DFT results

According to DFT-r2SCAN, Pt2Ag4Au3 [P-1, triclinic] has a mean Bader atomic volume of platinum of 18.3 Å^3, a mean Bader atomic volume of silver of 15.2 Å^3 and a mean Bader atomic volume of gold of 18.0 Å^3.
According to DFT-r2SCAN, layered LiRhO2 has a mean Bader atomic volume of lithium of 3.0 Å^3, a mean Bader atomic volume of rhodium of 11.7 Å^3 and a mean Bader atomic volume of oxygen of 11.4 Å^3.
According to DFT-r2SCAN, MgIn8Ga2 [Cmmm, orthorhombic] has a mean Bader atomic volume of magnesium of 9.3 Å^3, a mean Bader atomic volume of indium of 27.8 Å^3 and a mean Bader atomic volume of gallium of 20.8 Å^3.
At the DFT-r2SCAN level, LiHfNiAl [F-43m, cubic] shows a mean Bader atomic volume of lithium of 3.0 Å^3, a mean Bader atomic volume of hafnium of 15.7 Å^3, a mean Bader atomic volume of nickel of 23.7 Å^3 and a mean Bader atomic volume of aluminum of 13.8 Å^3.
According to DFT-r2SCAN, La2Al3 [Fdd2, orthorhombic] has a mean Bader atomic volume of lanthanum of 25.9 Å^3 and a mean Bader atomic volume of aluminum of 25.9 Å^3.
At the DFT-r2SCAN level, Sc2Ir5ZnSi2 [P4/mbm, tetragonal] shows a mean Bader atomic volume of scandium of 9.9 Å^3, a mean Bader atomic volume of iridium of 20.8 Å^3, a mean Bader atomic volume of zinc of 11.2 Å^3 and a mean Bader atomic volume of silicon of 7.7 Å^3.
According to r2SCAN+rVV10, C13H16N4O2 [P-1, triclinic] has a mean Bader atomic volume of carbon of 9.0 Å^3, a mean Bader atomic volume of hydrogen of 5.4 Å^3, a mean Bader atomic volume of oxygen of 16.4 Å^3 and a mean Bader atomic volume of nitrogen of 15.0 Å^3.
According to DFT-r2SCAN, Nb5VW4 [P4/mmm, tetragonal] has a mean Bader atomic volume of niobium of 15.1 Å^3, a mean Bader atomic volume of vanadium of 13.9 Å^3 and a mean Bader atomic volume of tungsten of 19.5 Å^3.